MS1 gives the point defect Cd_Ga in Fe6GaIr in R-3m (site fraction 1/4) a D(E) averaged from about 0.4 eV below to about 0.4 eV above E_F of 0.633 states/eV per atom, a spin polarization around the Fermi energy of -16.35 %, a net magnetic moment of the simulation cell (spin only) of 62.88 μ_B and a maximum site-projected spin moment of 2.627 μ_B.
r2SCAN+rVV10 predicts that V substituting for Mo in TaWMoP3 in P-6m2 (1 in 6) has a D(E) averaged from about 0.4 eV below to about 0.4 eV above E_F of 0.408 states/eV per atom.
PBEsol predicts that Co2Ga2Y in I4/mmm has a D(E) averaged from about 0.4 eV below to about 0.4 eV above E_F of 0.734 states/eV per atom.
r2SCAN+rVV10 predicts that the point defect V_N[0] (next to 4 Cr, 1 Mo and 1 Ta) in CrMo2N2Ta in P4mm (24-site supercell) (remark: doubtful) has a D(E) averaged from about 0.4 eV below to about 0.4 eV above E_F of 0.410 states/eV per atom, a spin polarization around the Fermi energy of 30.09 %, a net magnetic moment of the simulation cell (spin only) of 8.349 μ_B and a maximum site-projected spin moment of 2.448 μ_B.
HSE06 predicts that La substituting for Sc in MgScRhIn3 in Pmma (1 in 4) has a D(E) averaged from about 0.4 eV below to about 0.4 eV above E_F of 0.295 states/eV per atom.
r2SCAN gives the point defect Pd_Ni in CuNiRu2 in P2/m (site fraction 1/8) a D(E) averaged from about 0.4 eV below to about 0.4 eV above E_F of 1.210 states/eV per atom.
optB88-vdW gives the point defect P_As in As4SSc5 in I4/m (site fraction 1/16) a D(E) averaged from about 0.4 eV below to about 0.4 eV above E_F of 0.257 states/eV per atom.
HSE06 gives the point defect V_Al[0] (site 1 of 3) in Al9CaSr2 in R-3m (48-site supercell) a D(E) averaged from about 0.4 eV below to about 0.4 eV above E_F of 0.332 states/eV per atom.
LDA predicts that As substituting for N (next to 6 Ta) in Ta2MoN3 in P-6m2 (1 in 12) has a D(E) averaged from about 0.4 eV below to about 0.4 eV above E_F of 0.325 states/eV per atom.
r2SCAN gives Si substituting for In in Zr2InN in P63/mmc (1 in 8) a D(E) averaged from about 0.4 eV below to about 0.4 eV above E_F of 0.384 states/eV per atom.
PBEsol predicts that Ag2Pd9Sc in P4/mmm has a D(E) averaged from about 0.4 eV below to about 0.4 eV above E_F of 0.861 states/eV per atom.
HSE12 predicts that CoFe3Ta4V4 in P4/nbm (remark: doubtful: the cell isn't fully relaxed) has a D(E) averaged from about 0.4 eV below to about 0.4 eV above E_F of 0.597 states/eV per atom and a mixing enthalpy with respect to P4/nbm TaVCo and P4/nbm TaVFe of 2.510 meV atom⁻¹.
PBEsol+D3(BJ) gives Ca2LaSe3 in P-3m1 a D(E) averaged from about 0.4 eV below to about 0.4 eV above E_F of 0.307 states/eV per atom.
EV93 gives La3Y5Bi4As2Te2 in Cm a D(E) averaged from about 0.4 eV below to about 0.4 eV above E_F of 0.341 states/eV per atom.
HSE06 predicts that Al substituting for Ge (9-fold site) in Sc3Pd2Ge4 in C2/m (1 in 12) has a D(E) averaged from about 0.4 eV below to about 0.4 eV above E_F of 0.328 states/eV per atom.
BLYP predicts that As5Ga8N3 in I4/mmm has a D(E) averaged from about 0.4 eV below to about 0.4 eV above E_F of 0.418 states/eV per atom.
HSE06 predicts that the point defect V_Cu[0] in Cu2NiPt in I4/mmm (32-site supercell) (remark: doubtful: the cells may be in different spin or electronic states, so their differences needn't come from the stated change) has a D(E) averaged from about 0.4 eV below to about 0.4 eV above E_F of 0.286 states/eV per atom.
PBEsol gives C2Ge7Sn in I-4m2 a D(E) averaged from about 0.4 eV below to about 0.4 eV above E_F of 0.269 states/eV per atom.
LDA gives the point defect Br_Te (3-fold site) in In3Te4 in R-3m (site fraction 1/16) (remark: doubtful) a D(E) averaged from about 0.4 eV below to about 0.4 eV above E_F of 0.267 states/eV per atom.
HSE06 gives Co3Fe2Si3 in Amm2 a D(E) averaged from about 0.4 eV below to about 0.4 eV above E_F of 0.274 states/eV per atom, a spin polarization around the Fermi energy of -19.85 % and a maximum site-projected spin moment of 3.009 μ_B.
SG4 gives the point defect V_Mg[0] (next to 2 Bi and 10 Mg) in BiMg8 in I4/mmm (72-site supercell) (remark: doubtful) a D(E) averaged from about 0.4 eV below to about 0.4 eV above E_F of 0.404 states/eV per atom.
PBEsol gives Co7Ni4Ru in P3m1 (remark: doubtful) a D(E) averaged from about 0.4 eV below to about 0.4 eV above E_F of 1.117 states/eV per atom and a spin polarization around the Fermi energy of -47.11 %.
LDA predicts that Pt3Se8Ta in P-3m1 has a D(E) averaged from about 0.4 eV below to about 0.4 eV above E_F of 0.284 states/eV per atom.
GAM gives Ga6PSb5 in Pm a D(E) averaged from about 0.4 eV below to about 0.4 eV above E_F of 0.066 states/eV per atom.